rev-vdW-DF2 predicts that the band of the symmetric Si-H stretch of SiH2 bonded to Ge and Si (one mode per cell) at the reacting site after the step Si2H6(g) → Si2H5* + H* (at the two atoms of one dimer (bare Si and bare Ge)) on otherwise H-covered Si(001)-2×1 (2.4 nm² cell) (remark: the product may have lower forms) has a harmonic frequency ω of 2104 cm-1.